Calculated properties

When BOC(CH3)(CHC(CH3)(O))_ad → acac_ad + B_ad on molybdenum (110) (acac: acetylacetonate) is calculated with optB88-vdW//rev-vdW-DF2 (remark: not checked against measurements), the ΔE_rxn (species adsorbed separately) is -0.27 eV.